At the HSE06 on r2SCAN+rVV10 geometries level, tetragonal (P42/nmc) ZrO2 (stress-free) shows a calculated electronic band gap of 5.71 eV.

According to HSE06, polar orthorhombic (Pca21) ZrO2 with Si on 6.25% of the cation sites (stress-free, one quasi-random Zr30Si2O64 cell) (remark: not checked against measurements; the polar phase is strongly distorted) has a calculated electronic band gap (counting any defect levels) of 5.51 eV.

According to HSE06, Al-doped monoclinic Hf0.5Zr0.5O2 (P21/c) with Al on 6.25% of cation sites and charge-compensating vacancies on 1.56% of O sites (relaxed lattice parameters and positions (zero stress), one Hf15Zr15Al2O63 SQS, no configurational averaging) (remark: not checked against measurements) has a calculated electronic band gap (counting any defect levels) of 5.45 eV.

According to HSE06 on r2SCAN+rVV10 geometries, AbA/CaC/AbA-stacked 3-layer WS2 (registry given bottom first, anions in caps) (remark: not checked against measurements) has a calculated electronic band gap of 1.78 eV.

At the HSE06 on r2SCAN+rVV10 geometries level, α-PbO2-type TiO2 with 4 F substituted for O and 1 Ti vacancy per 8 formula units (most stable of the configurations tested, unstressed, P1 space group) (remark: not checked against measurements; the α-PbO2-type cell's phonons weren't tested) shows a calculated electronic band gap of 4.39 eV.

At the HSE06 on r2SCAN+rVV10 geometries level, vacancy-compensated antipolar Pbca-ZrO2 (6.25 cation% Y, 3.12 cation% Ge, 1.56% of O sites vacant) (relaxed lattice parameters and positions (zero stress), one Zr29Y2GeO63 SQS, no configurational averaging) (remark: not checked against measurements) shows a calculated electronic band gap (counting any defect levels) of 5.21 eV.

According to DD-PBE0 on r2SCAN+rVV10 geometries, perovskite-structured SrTiO3 ((110) film clamped to the lattice of CaRuO3, space group Imm2) (remark: not checked against measurements) has a calculated electronic band gap of 3.41 eV.

At the HSE06 on r2SCAN+rVV10 geometries level, Sc-doped wurtzite AlN with Sc on 16.7% of cation sites ((0001) film, -2% epitaxial strain, one Al40Sc8N48 SQS supercell) (remark: this method missed its lab check) shows a calculated electronic band gap (counting any defect levels) of 5.42 eV.